First-principles data

| formula | system | theory | remark | result |
|---|---|---|---|---|
| vacuum-separated ZrO2 (001) slab containing 6 cation planes and constructed from the non-centrosymmetric orthorhombic structure (space group Pca2_1) | polar axis c, with 2 NH3 taken up on each face per 27 Å² cell, faces named by its polarization as cut | PBEsol on r2SCAN+rVV10 geometries | not checked against measurements; the film left that phase as it relaxed, and what it became depends on the search; rough, as the bare film leaves this phase | [E(slab + n NH3) − E(bare slab) − n E(NH3)]/n -0.965 eV |
| vacuum-separated HfO2 (011) slab containing 8 cation planes and constructed from the non-centrosymmetric orthorhombic structure (space group Pca2_1) | polar axis c, with 3 × (O replaced by 2 F) on each face per 37 Å² cell | r2SCAN on r2SCAN+rVV10 geometries | not checked against measurements; includes the effect of the field from its faces' net charge; rough, as the bare film leaves this phase | energy of the exchange reaction between the bare film and HF, evolving H2O, per O replaced by 2 F (negative if exothermic) -1.771 eV |
| vacuum-separated Hf0.5Zr0.5O2 (001) slab containing 6 cation planes and constructed from the non-centrosymmetric orthorhombic structure (space group Pca2_1) | polar axis c, Hf and Zr in alternate planes, 1×2 cell, with 1 × (OH⁻ added on the positive face and H⁺ added on the negative face) per 53 Å² cell | HSE06 on r2SCAN+rVV10 geometries | not checked against measurements; includes the effect of the field from its faces' net charge; rough, as the bare film leaves this phase | reaction energy relative to the bare film per pair of charges added to the surfaces, with uptake of H2O (negative if favorable) -0.158 eV |